SevenNet-0 (machine-learned potential) predicts that Ga₃N₂Sb in P3m1 (remark: doubtful: the cell is unstable against strain in DFT) has a single-crystal elastic constant C44 of 7.64 GPa, a VRH Poisson's ratio of 0.346, a longitudinal sound velocity vl (polycrystalline) of 3.677 km s⁻¹, a polycrystalline transverse sound velocity of 1.782 km s⁻¹ and a Debye temperature from elastic constants of 232.4 K.